ordered In0.2Ga0.4Al0.4Sb(11-20) surface (R3m) (8.8 Å thick film) was studied in r²SCAN0+D4, where its E_vac − E_VBM equals 5.49 eV. Se_Te[0] in ordered MoSe1.5Te0.5 (P3m1) (24 atoms/cell) was studied in rev-vdW-DF2, where its average outward movement of the atoms coordinating the defect site equals -0.033 Å and its maximum host-atom displacement Δr_max equals 0.033 Å. Within DFT (LDA), a nanosheet of VMn2SbTe5 (P3m1) (1L) (remark: doubtful: it includes the strain energy of another functional's geometry) is found to have an E_f of 0.14 eV/atom. Within optB86b-vdW, 3R-MoS2 is found to have a theoretical energy band gap of 0.75 eV. Within r²SCAN+D3(BJ), a nanosheet of BiSbSeTe2 (P2/m) (1L) is found to have a CBM depth below vacuum of 4.36 eV. Within DFT-PBE, Mo2W2Nb(100) surface (C2/m) (6.5 Å thick film) is found to have an E_surf of 3.45 J m⁻². The (001) surface of rock-salt YS (Fm-3m) (16.6 Å film) was studied in DFT-PBE, where its E_surf equals 0.54 J m⁻². Experiment gives HfC (Fm-3m) a bulk modulus of 241 GPa (298 K). Within DFT (r2SCAN), B1 HfC is found to have a compression modulus of 246 GPa. In the lab, CaO (Fm-3m) shows an electron affinity of 1 eV. CaO(001) surface (9.7 Å thick film) was studied in DFT (LDA), where its CBM depth below vacuum equals 1.10 eV. Within BLYP, ordered FeSe0.5Te0.5 (P-6m2) is found to have a theoretical energy band gap of 0.00 eV. Experiment gives GaAs (zinc-blende, F-43m) a surface energy of 0.86 J/m² ((110) face). Within CHGNet 0.3.0 (machine-learned potential), wurtzite GaAs(10-10) surface (P63mc) (10.3 Å thick film) is found to have an E_surf of 0.21 J m⁻². Te_Se in PbSe (Cmcm) (1 of 12 replaced) was studied in rev-vdW-DF2, where its ΔE_sub equals 0.45 eV. Sb_W in a sheet of WSeTe (1 of 12 replaced) was studied in PW91 (remark: doubtful: it includes the strain energy of another functional's geometry), where its ΔE_sub equals 3.20 eV. Ta2HfO6(10-10) surface (P-3m1) (12.6 Å thick film) was studied in RPBE, where its DOS within ~0.2 eV of EF equals 0.373 states/eV per atom. Within MACE-MPA-0+D3(BJ) (machine-learned potential), H_i[0] in ordered In0.125Ga0.875Se (P3m1) (relative to the pure elements, supercell of 48 atoms) is found to have an E_f of 0.76 eV. Within DFT-PBEsol, zincblende SnC is found to have a highest Gamma-point phonon wavenumber of the calculated cell of 630.0 cm-1. Within DFT-PBE, Sn3HfS5Se2Te (P1) is found to have an excess enthalpy over a mechanical mixture of Cm Sn4S5Se2Te and Cm Hf4S5Se2Te of 30.07 meV/atom. Within DFT-PBE, a nanosheet of ordered In0.5Al0.375Ga0.125Se0.5Te0.5 is found to have an average nearest-neighbor distance ⟨dNN⟩ of 2.642 Å, a thickness d from the bottommost to the topmost atom of 5.249 Å, a unit-cell parameter a of 8.141 Å, an avg. distance from Ga to its 4 NNs of 2.641 Å and an avg. distance from Al to its 4 NNs of 2.580 Å. Within rev-vdW-DF2, Ga4Na(100) surface (I4/mmm) (8.4 Å thick film) is found to have a WF of 4.03 eV. L12 FePd3(111) surface (4.4 Å thick film) was studied in SevenNet-l3i5 (machine-learned potential), where its E_surf equals 1.31 J m⁻². Within PW91, SnZnMgO4 (Imma) is found to have an average volume per atom of 11.8 Å^3/atom. Within DFT-PBEsol, Bi substituting for Zr in Ba2ZrSnO6 (P4/mmm) (1 in 4) (remark: doubtful) is found to have a total spin moment ms of the cell of 0.002 Bohr magnetons and a largest local magnetic moment (spin contribution) of 0.001 Bohr magnetons. Al_Cu[0] in AlCuTi2 (Pmmm) (relative to the pure elements, supercell of 32 atoms) was studied in MACE-MPA-0 (machine-learned potential), where its E_f equals -0.81 eV. Within DFT-PBE, BiRuY(110) surface (F-43m) (11.8 Å thick film) is found to have an average nearest-neighbor distance ⟨dNN⟩ of 2.776 Å, a film thickness t from the outermost nuclear positions of 9.368 Å and a minimum distance between any two atoms of 2.716 Å.